Simulation summary

Formula & Symmetry & Theory & Formation energy [eV per atom] \\
\hline
orthorhombic ZnCu₁₄Rh & Amm2, No. 38 & r2SCAN & -0.03 \\
monoclinic FeNaP₂O₆F₂ & P2₁/c, No. 14 & r²SCAN+U & -2.49 \\
FeH2Br5 & P21/m & r²SCAN+U+rVV10 & -0.39 \\
rhombohedral Y₈Ge₃Te₅ & R3̄m, No. 166 & r²SCAN+rVV10 & -1.50 \\